Computed values

At the r2SCAN+rVV10 level, an N atom (bonded to 2 C and Hf, and to Si of the surface; one of 2 alike) of intact adsorbed HfCp(NMe2)3 on bare (0001)-oriented β-Si3N4 surface (coverage 0.67 per nm²) (remark: the surface is metastable, as it has a lower form; partly dissociated, with a bond stretched by over 18%; at best metastable, as a reacted form is lower) shows a bond length N-C of 1.49 Å, a bond length N-Hf of 2.36 Å, a bond length N-Si (to the surface) of 1.79 Å and a height above the adsorbate-free surface's top heavy atom of 1.3 Å.

At the rev-vdW-DF2 level, atomic H adsorbed on Al-terminated γ-TiAl(110) precovered with 17.5 Al per nm² (1.37 nm² cell) (remark: this method missed its lab check on clean surfaces) shows a formation energy (against H2(g)) of -0.08 eV and a change in adsorption energy from the clean surface (positive if weaker) of 0.49 eV.